Calculated properties

1. Ti3Zn2In [P4/mmm]: r2SCAN (remark: without LO-TO splitting) ω$_{max}$(Γ) 244 1/cm
2. HfTiO4 [I41/amd]: PET-OMAD-S (machine-learned potential) volume 12.0 Å^3/atom
3. trigonal barium lutetium palladium phosphide (BaLuPd$_{2}$P$_{2}$) [P-3m1]: PBEsol product of resistivity and electron mean free path in the ab plane 16.92 10⁻¹⁶ Ω m², ρ$_{0}$ × λ (∥ c) 887.8 10⁻¹⁶ Ω m², Poisson's ratio (Hill) 0.322, longitudinal wave speed c$_{L}$ in a polycrystal 4.357 km/s, v$_{t}$ (polycrystal) 2.234 km/s, Debye temperature from elastic constants 272.8 K
4. trigonal rubidium cadmium aluminum bromide (RbCdAlBr$_{6}$) [P312]: PBEsol conduction-band effective mass 0.37 m₀